| crystal | system | theory | remark | result |
|---|---|---|---|---|
| thermally driven Rh ALD on the (111) face of rhodium with Rh[MeC(NMe)2](CO)2, O2 and H2 dosed in that order | doses: 10 Pa for 2 s then 100 Pa for 10 s then 100 Pa for 10 s, with 5 s purges, Me-amd: N,N'-dimethylacetamidinate | a mean-field microkinetic model on optB88-vdW//rev-vdW-DF2 (worse than guessing on published processes) | this model missed its lab check; depends on steps whose barriers are unknown; the model has no sink for the precursor's carbon, so any that stays limits growth; no growth of Rh, with solid C favoured; that may be false, as this functional puts deposition too far uphill; not yet steady | net Rh growth per cycle (100 °C) 0.063 atoms/nm² |
| low-density non-crystalline InGaZnO4 (mass density 4.75 g/cm³) | O atom (bonded to 1 In and 2 Ga at 1.84 to 2.08 Å), pristine, quenched model 6 | r²SCAN | such values missed their lab check; a learned potential made the glass | quadrupole coupling C_Q of ¹⁷O 5.72 MHz; field-gradient asymmetry η 0.78 |
| clean Ru(0001) surface | reaction hexyne → C6H9* + H* (by C-H scission; hexyne = 3-hexyne), slab cell with a surface area of 1.01 nm² | rev-vdW-DF2//r2SCAN+rVV10 | r2SCAN+rVV10 missed its lab check on barriers | activation barrier (from the adsorbed state) 0.35 eV; transition-state energy (relative to the separated reactants) -2.86 eV |
| Cu2O(100) model of the Cu native oxide, with 5.6 bridging OH sites per nm² | reaction C3H9Si* + H2O → C3H10OSi + H* at a full inhibitor layer of (dimethylamino)trimethylsilane (bound by SiMe3(NMe2) + H* → SiC3H9* + C2H7N; 2.8 per nm²), slab cell with a surface area of 1.43 nm² | r2SCAN+rVV10 | this method missed its lab check on layers' densities and losses | activation barrier (from the adsorbed state) 1.37 eV; transition-state energy (relative to the separated reactants) 1.06 eV; reaction energy (from the separated reactants to the adsorbed products) -0.32 eV; reaction energy (from the separated reactants to the separated products) 0.51 eV; desorption energy of the gaseous product 0.83 eV |
| tetragonal BTO | molybdenum interstitial | HSE | the perfect host is probably unstable at 0 K; a lower state may be missing; this method missed its lab check on levels | zero phonon line (hole capture at charge +4) 1.81 eV; relaxation energy (hole capture at charge +4) 1.24 eV; mean phonon energy (hole capture at charge +4) 75 meV; classical barrier to nonradiative capture (hole capture at charge +4) 0.07 eV |
| amorphous In-Ga oxide (In:Ga = 1:5) | O atom (bonded to 2 In and 1 Ga; 3.40 Å from the defect) at an O vacancy holding two H (charge 0; as two H on metals; the missing O was bonded to 1 In and 3 Ga; nearest metals Ga at 2.1 Å, Ga at 2.1 Å, In at 2.3 Å, Ga at 2.8 Å and In at 3.5 Å) | HSE06 on r2SCAN geometries | such values missed their lab check; a learned potential made the glass | quadrupole coupling C_Q of ¹⁷O 5.76 MHz |
| amorphous SiO2 surface with a coverage of 4.1 OH/nm² | etch step (*O)3SiCl + HCl(g) → (*O)2SiCl2 + *OH (HCl breaking the Si-O back bond), initial d(Si-O) = 1.61, 1.62, 1.64 Å and d(Si-Cl) = 2.04 Å at the reacting Si, 1.64 Å bond broken, cell area 1.45 nm² | HSE06-D3(BJ)//r2SCAN+rVV10 with a CCSD(T) cluster correction | not checked against measurements; one patch of a glass that a learned potential made; one site of one small amorphous model; the reference surface relaxed to a lower form; the surface is metastable, as it has a lower form | adsorption energy before reaction (negative if bound) -0.44 eV; reaction energy (from the separated reactants to the product) -0.53 eV |
| gaseous MgClBr | name: bromochloromagnesium | B2GP-PLYP-D3(BJ)//ωB97X-D3(BJ) | not checked against measurements | adiabatic ionization energy 10.69 eV; vertical electron affinity 0.49 eV; adiabatic electron affinity 1.10 eV; anion vertical detachment energy 1.87 eV |